First-principles data

At the HSE06 on r2SCAN geometries level, an O atom (bonded to 1 In, 1 Ga and 1 Zn; 3.18 Å from the defect) at interstitial H (charge -1; as H on metal; nearest metals Zn at 1.6 Å, In at 1.9 Å, Zn at 2.6 Å, Ga at 3.0 Å and In at 3.3 Å) in amorphous InGaZnO4 (a-InGaZnO4) (remark: such values missed their lab check; a learned potential made the glass; usually not the lowest form at this charge) shows a C_Q (e²qQ/h) of ¹⁷O of 5.26 MHz.